DFT results

- Sc(Me-amd)Cp2 adsorbed on Al/Sc-terminated Al3Sc(111) precovered with 10.3 Sc per nm², 2.03 nm² cell, Me-amd: N,N'-dimethylacetamidinate: rev-vdW-DF2 (remark: the program warned about an electronic state; an adsorbate's ring lies on the surface, and has nearly left its metal; an adsorbed state may be short-lived; it may split as it lands) d_min(Sc_ads-Sc_surf) 3.37 angstrom, shortest N-Sc distance (adsorbate N, surface Sc) 2.09 angstrom, shortest C-Sc distance (adsorbate C, surface Sc) 2.33 angstrom, shortest H-Sc distance (adsorbate H, surface Sc) 2.06 angstrom, d_max(Sc-N) within the adsorbate 2.27 angstrom, d_max(C-N) within the adsorbate 1.48 angstrom